First-principles data

With r²SCAN, we obtain for Zr10Bi3Sb3 (space group #189) a ρλ product along the least favorable axis of 70.0 ×10⁻¹⁶ Ω m².

With r²SCAN, we obtain for SrCuAuSn2 (space group #119) a ρλ product along the least favorable axis of 17.2 ×10⁻¹⁶ Ω m².

With r²SCAN, we obtain for YNi2Sn (space group #51) a ρλ product along the least favorable axis of 22.2 ×10⁻¹⁶ Ω m².

With r²SCAN, we obtain for LaAmO4 (space group #166) a ρλ product along the least favorable axis of 935 ×10⁻¹⁶ Ω m² and a transport spin polarisation of 100 %.

Calculations on VCo4Zn3 (space group #139) with r²SCAN yield a ρλ product along the least favorable axis of 40.0 ×10⁻¹⁶ Ω m².

With r²SCAN, we obtain for Y2Pt6Ge (space group P-3m1) a ρλ product along the least favorable axis of 23.5 ×10⁻¹⁶ Ω m².

Calculations on La5SbS4 (space group #139) with r²SCAN+rVV10 yield a ρλ product along the least favorable axis of 23.6 ×10⁻¹⁶ Ω m².

With r²SCAN, we obtain for Ti2Ag3 (space group #129) a ρλ product along the least favorable axis of 57.2 ×10⁻¹⁶ Ω m².